We ran r²SCAN+rVV10 on Ag1 Al2 As1 Te2 (I-4m2) and found that its formation enthalpy is -0.4 eV/atom.

When Ir7 Lu4 Os1 Sc4 (P-43m) is calculated with DFT (PBEsol), the formation enthalpy is -0.8 eV/atom.

When Ag1 Ge1 Mg2 Pd1 Sb1 (P21/m) is calculated with r²SCAN+rVV10, the formation enthalpy is -0.3 eV/atom.

When Ba2 Rb2 Sb2 Te2 Zr1 (C2/c) is calculated with DFT (r2SCAN), the formation enthalpy is -1.2 eV/atom.

When O6 Sr1 W2 (C2/m) is calculated with r²SCAN+U, the formation enthalpy is -2.5 eV/atom.

When La3BiThO4Te (Pm) is calculated with hybrid DFT (HSE06), the formation enthalpy is -3.0 eV/atom.

We ran r²SCAN+rVV10 on Ni27 Sb20 Sm12 (P-6) and found that its formation enthalpy is -0.7 eV/atom.

When Al5 B3 Mo3 Ru1 (Cmcm) is calculated with DFT (r2SCAN), the formation enthalpy is -0.5 eV/atom.

We ran r²SCAN+U on Mo1 O3 (Ama2) and found that its formation enthalpy is -1.9 eV/atom. When Mo1 O3 (molybdite, Pnma) is measured, the formation enthalpy is -745.2 kJ/mol (298 K).

We ran r²SCAN+rVV10 on I1 Pb1 Se4 Tl3 Zr1 (P41) and found that its formation enthalpy is -0.9 eV/atom.

We ran DFT (r2SCAN) on beta-Al2TiO5 (Cmcm) and found that its formation enthalpy is -3.3 eV/atom. Measurements on it find a formation enthalpy of -2625.5 kJ/mol (298 K).

When Br1 Ga1 Hf1 N1 (Pmmn) is calculated with r²SCAN+rVV10, the formation enthalpy is -1.3 eV/atom.